{"compound": "Sc3Zn2In", "space_group": "P4/mmm, #123", "system": "(101) surface, 9.5-Å-thick slab", "method": "LDA (VWN)", "remark": "doubtful: it includes the strain energy of another functional's geometry", "surface energy σ [J/m^2]": 1.6}
{"compound": "V2MoSi", "space_group": "P42/mmc", "method": "PBEsol", "DOS near E_F (about ±0.4 eV) [states/eV per atom]": 0.811, "arithmetic mean of the Voigt and Reuss shear moduli [GPa]": 126.9, "Young's modulus (Voigt–Reuss–Hill average) [GPa]": 321.6, "C11 [GPa]": 418.0, "C12 [GPa]": 138.3, "C13 [GPa]": 132.0}
{"compound": "Ta2AlO6", "space_group": "P4_2/mnm, #136", "system": "(001) surface, 4.5-Å-thick slab", "method": "r2SCAN", "mean nearest-neighbor separation [Å]": 1.877, "slab thickness between the outermost nuclei [Å]": 2.917, "minimum interatomic distance [Å]": 1.858}
{"compound": "HfRh6Sb", "space_group": "P4/mmm, #123", "system": "neutral C interstitial (C_i), 32-atom supercell", "method": "r2SCAN", "maximum displacement of a host atom from its unrelaxed position [Å]": 0.074}
{"compound": "Te", "space_group": "Pm-3m", "system": "In substituting for Te, 1 in 64", "method": "r2SCAN", "DOS near E_F (about ±0.4 eV) [states/eV per atom]": 0.566}
{"compound": "ErSF", "space_group": "P4/nmm, #129", "system": "(100) surface, 5.6-Å-thick slab", "method": "PBEsol", "remark": "not the ground state", "DOS near E_F (about ±0.2 eV) [states/eV per atom]": 1.493, "spin polarization P close to the Fermi level [%]": -89.11, "maximum spin magnetic moment on a single atom [μB]": 2.763}
{"compound": "PtNi6Ge", "space_group": "P-6m2, #187", "system": "neutral H interstitial (H_i), 24-atom cell, μ_i = μ_i(pure element)", "method": "PBEsol", "E_f [eV]": -0.3}
{"compound": "1T-TiTe2", "method": "r²SCAN-L", "DOS near E_F (about ±0.4 eV) [states/eV per atom]": 0.524}